Simulation summary

trigonal barium tantalum oxide Ba5Ta4O15 (P-3m1), substitutional Hf impurity at the Ta site (3-fold site), 1 in every 4 substituted
functional: LDA
net spin moment of the cell: 1 μB
largest spin moment on one atom: 0.301 μB

orthorhombic intermetallic MgPd6Zn5 (Cmmm), neutral Zn vacancy (site 2 of 3), 36-atom supercell
functional: r2SCAN
density of states within about 0.4 eV of the Fermi level: 0.226 states/eV per atom